formula & space group & method & result \\
\hline
Ir₃MoZr₄ & I4/mmm, no. 139 & PET-OMat-S (machine-learned potential) & shear modulus (VRH average) 57.46 GPa; aggregate Young's modulus Y (VRH) 156.0 GPa; C11 265.1 GPa; C12 145.0 GPa; C13 136.7 GPa; C33 277.4 GPa \\
SnAl₂GaRhSc₃Ge & Ima2, no. 46 & LDA & electronic density of states near the Fermi level (within about 0.4 eV) 0.372 states/eV per atom \\